At the r2SCAN meta-GGA level, an In atom (bonded to 6 O; to 4 O without the defect; 3.00 Å from the defect) at interstitial H (charge +1; as a hydroxyl; nearest metals Zn at 2.4 Å, Zn at 2.6 Å, In at 2.7 Å, Ga at 3.0 Å and In at 3.0 Å) in amorphous InGaZnO4 quenched at 270 K/ps (remark: not checked against measurements; a learned potential made the glass; includes a lasting rearrangement of the glass; without the cell's charged background, about 0.2 eV higher per unit of positive charge; with the core hole its sign may differ) shows an In 1s binding energy shift without final-state effects, relative to the In average in the defect-free film of -0.40 eV and a defect-induced initial-state shift in the In 1s binding energy of the same atom of -0.14 eV.
At the transition-state theory on HSE06-D3(BJ)//r2SCAN+rVV10 level, bis(tert-butylimido)bis(dimethylamido)molybdenum adsorbed on amorphous SiO2 with 4.1 OH per nm² (1.45 nm² cell, gas at 10 Pa) (remark: not checked against measurements; one patch of a glass that a learned potential made; the slab has a lower form) shows a log₁₀ of the equilibrium fractional surface coverage of the undissociated molecule at 250 °C, reactions excluded of -4.2.